{"formula": "Fe4Co2Pt5Ni5", "sg": "Amm2", "case": "Ni_Co[0] center (next to 4 Fe and 8 Ni), supercell of 32 atoms", "xc": "r²SCAN+rVV10", "electronic DOS in a window of about ±0.4 eV centered on the Fermi energy [states/eV per atom]": 0.592, "spin polarisation near the Fermi level [%]": -47.15, "total spin magnetic moment of the cell [μ_B]": 43.08, "largest on-site spin moment [μ_B]": 3.369}
{"formula": "Sr2CaInN", "sg": "P4/mmm", "case": "Pb_Sr center, on 1 of 16 sublattice sites", "xc": "HSE06", "electronic DOS in a window of about ±0.4 eV centered on the Fermi energy [states/eV per atom]": 0.615}
{"formula": "MgHfPtZn", "sg": "F-43m", "case": "Al substituting for Pt, 25% Al", "xc": "optB88-vdW", "electronic DOS in a window of about ±0.4 eV centered on the Fermi energy [states/eV per atom]": 0.354}
{"formula": "ZrRuAl", "sg": "P31m", "xc": "HSE06", "electronic DOS in a window of about ±0.4 eV centered on the Fermi energy [states/eV per atom]": 0.552}